| Compound | Symmetry | Case | Method | Remark | Intrinsic resistivity at 300 K [μΩ·cm] |
|---|---|---|---|---|---|
| AuCu2Mg | P4/mmm | - | DFT (PBEsol) | - | 4.1 |
| AuAg3 | P63/mmc | - | r2SCAN meta-GGA | - | 3.0 |
| RuMo2Al | Ama2 | - | r2SCAN meta-GGA | - | 30.8 |
| Ta2Nb3Ge | R-3m | - | r2SCAN meta-GGA | - | 64.1 |
| Al4MgSr | P6/mmm | on the lattice of SrMgGa4 | DFT (PBEsol) | - | 15.0 |
| AlCuV2 | P4/mmm | - | r2SCAN meta-GGA | - | 19.2 |
| CaZnGa3 | I-4m2 | - | r2SCAN meta-GGA | - | 13.4 |
| AuPd3 | Cmmm | - | DFT (PBEsol) | - | 8.3 |
| Pt3W | I4/mmm | - | r2SCAN meta-GGA | - | 17.8 |
| AuIn2Sn2 | P3m1 | - | r2SCAN meta-GGA | - | 19.7 |
| TiMo2SiC2 | P63/mmc | - | r2SCAN meta-GGA | doubtful | 108.6 |
| Ag2Mo2RhRu3 | Amm2 | - | DFT (PBEsol) | - | 25.4 |
| Au2InSr | R-3m | - | DFT (PBEsol) | - | 16.7 |
| GeLa3 | Pm-3m | on the lattice of La3Sn | DFT (PBEsol) | doubtful | 111.4 |
| Al4PtRh2 | Cmmm | - | r2SCAN meta-GGA | - | 11.6 |
| ZnZr3 | P63/mmc | on the lattice of MgZr3 | r2SCAN meta-GGA | doubtful | 180.3 |